DFT results

| crystal | space group | method | E_form [eV atom⁻¹] |
|---|---|---|---|
| FeCu₃Al₄ | P4/mmm | r2SCAN | -0.22 |